crystal & symmetry & system & theory & calculated smallest direct gap [eV] \\
\hline
triclinic Ge3 N4 O2 Si1 & P1, No. 1 & - & HSE06 & 5.040 \\
C4H4O2 & P21 & - & r2SCAN+rVV10 & 3.767 \\
triclinic Ga2 S2 Se1 Te1 Zn1 & P1, No. 1 & uniaxially strained by +1.6% along [001], zero transverse strain & PBEsol & 1.443 \\
Sb4GaAs5 & I-4 & - & MGGAC & 0.880 \\